DFT results

r2SCAN+rVV10 with HSE06 band edges predicts that cubic HfRu(111)/rhombohedral Ca2AsI(0001) (remark: this method failed a lab check: a barrier's change between two metals on one substrate) has an Ec − EF at the interface of 1.31 eV and an EF − Ev at the interface of 0.794 eV.

r2SCAN+rVV10 gives hexagonal InGaO3(0001)/trigonal Pr2O2S(0001) an ideal work of separation of 1.52 J m⁻², a shortest distance across the interface of 1.90 angstrom and an interface dipole Δ of 0.956 eV.

r2SCAN+rVV10 gives rhombohedral CuGaO2(01-12)/hexagonal MoTe2(0001) an ideal work of separation of 0.530 J m⁻², a shortest distance across the interface of 3.14 angstrom and an interface dipole Δ of 0.251 eV.

r2SCAN with HSE06 band edges predicts that Ti5Si3 in contact with ZnTe(110) (remark: this method failed a lab check: a barrier's change between two contacts on one III–V crystal; this method failed a lab check: a barrier's change between two nitrides or other such compounds on Si or Ge) has an Ec − EF at the interface of 0.798 eV and an EF − Ev at the interface of 1.16 eV.

r2SCAN+rVV10 with HSE06 band edges gives P21/c TaON(11-1) on P21/c Ag2SiS3(001), fit 2 a valence band discontinuity ΔEv (positive if higher in the film) of -1.20 eV and a conduction band discontinuity ΔEc (positive if higher in the film) of -0.628 eV.

HSE06 + SOC predicts that the GaAsSb (Sb fraction 0.375)/Hg0.3125Cd0.1875Mg0.5S0.3125Se0.6875 interface grown on Hg0.1875Cd0.8125S(110) has a valence band discontinuity ΔEv (positive if higher in the first layer) of 1.43 eV, a calculated bandgap of the first layer of 0.630 eV and a calculated bandgap of the second layer of 1.84 eV.

HSE06 hybrid DFT gives anti-Ruddlesden–Popper Ca4As2O [I4/mmm] a calculated bandgap energy of 1.93 eV.

HSE06 + SOC predicts that the AlGaN (Al fraction 0.0625)/GaN interface grown on AlN(0001) has a conduction band discontinuity ΔEc (positive if higher in the second layer) of -0.0721 eV, a calculated bandgap of the first layer of 3.45 eV and a calculated bandgap of the second layer of 3.32 eV.

r2SCAN+rVV10 gives cubic InAs(110)/cubic AlAs(100) an ideal work of separation of 1.07 J m⁻², a shortest distance across the interface of 2.42 angstrom and an interface dipole Δ of -0.929 eV.

r2SCAN+rVV10 predicts that monolayer GaS on MoSi2(110) has an unrelaxed work of adhesion of 0.560 J m⁻², an interfacial separation d_int of 2.88 angstrom, a work function Φ of the contact of 4.22 eV and an E_vac(with sheet) − E_vac(without sheet) of -0.112 eV.

r2SCAN+rVV10 gives P42/mnm MgF2(101) on P63/mmc WSe2(0001) an ideal work of separation of 0.284 J m⁻², a shortest distance across the interface of 3.07 angstrom and an interface dipole Δ of 0.260 eV.

r2SCAN+rVV10 predicts that trigonal Ge2As2Te5(0001)/tetragonal Zr3GeO8(001) has an ideal work of separation of 0.359 J m⁻², a shortest distance across the interface of 3.13 angstrom and an interface dipole Δ of -0.347 eV.

r2SCAN+rVV10 gives Pnma InSbS3(001) on I4/mmm Ba4Sb2O(001) an ideal work of separation of 0.656 J m⁻², a shortest distance across the interface of 2.73 angstrom and an interface dipole Δ of 1.18 eV.

r2SCAN+rVV10 gives cubic BaSnO3(100)/tetragonal InGaAs2(001) [zincblende (100)] an ideal work of separation of 1.45 J m⁻², a shortest distance across the interface of 1.85 angstrom and an interface dipole Δ of 0.181 eV.

r2SCAN+rVV10 with HSE06 band edges predicts that tetragonal BaAu2O4(112) on cubic Si(110) has a valence band discontinuity ΔEv (positive if higher in the film) of -1.81 eV and a conduction band discontinuity ΔEc (positive if higher in the film) of 0.0818 eV.

r2SCAN+rVV10 predicts that bcc Nb(110)/tetragonal BaTe3(100) has a shortest distance across the interface of 2.73 angstrom and an interface dipole Δ of -0.685 eV.

r2SCAN+rVV10 with HSE06 band edges predicts that cubic GaSb(110) on cubic InAs(110), fit 2 has a valence band discontinuity ΔEv (positive if higher in the film) of 0.598 eV and a conduction band discontinuity ΔEc (positive if higher in the film) of 0.922 eV. Experimentally, the interface of GaSb with InAs has a valence band offset of 0.51 eV (in size, InAs grown on GaSb). Experimentally, the interface of InAs with GaSb has a conduction band offset of 0.88 eV (GaSb's edge is the higher, 300 K).

r2SCAN+rVV10 with HSE06 band edges predicts that fcc Ag(110)/tetragonal La2O2Te(103) (remark: this method failed a lab check: a barrier's change between two metals on one substrate) has an Ec − EF at the interface of 1.18 eV and an EF − Ev at the interface of 1.43 eV.

dielectric-dependent PBE0 predicts that a-Be0.8Zr0.2O1.2/GaN (remark: a learned potential made the glass) has a calculated Eg (insulator) of 7.11 eV.

r2SCAN+rVV10 with HSE06 band edges predicts that orthorhombic Sb2Se3(101) on tetragonal CuGaSe2(110) has a valence band discontinuity ΔEv (positive if higher in the film) of -0.642 eV and a conduction band discontinuity ΔEc (positive if higher in the film) of -0.665 eV.

r2SCAN meta-GGA predicts that the a-ZrO2–PbTc interface (remark: a learned potential made the glass; this method failed a lab check: effective work function on HfO₂) has a metal gate effective work function of 4.07 eV.

r2SCAN+rVV10 gives 1T-PdTe2(0001)/trigonal CaMg2N2(0001) (remark: this method failed a lab check: work of separation) an ideal work of separation of 0.704 J m⁻².

r2SCAN+rVV10 with HSE06 band edges gives cubic TaN(100)/cubic Na2Se(110) (remark: this method failed a lab check: a barrier's change between two metals on one substrate) an Ec − EF at the interface of 0.221 eV and an EF − Ev at the interface of 2.73 eV.

a dielectric-dependent hybrid + SOC predicts that the β-Al0.5In0.5GaO3/β-AlIn0.5Ga0.5O3 interface grown on β-AlIn0.5Ga0.5O3(−201) (remark: this method failed a lab check: barrier for holes) has a valence band discontinuity ΔEv (positive if higher in the first layer) of 0.190 eV.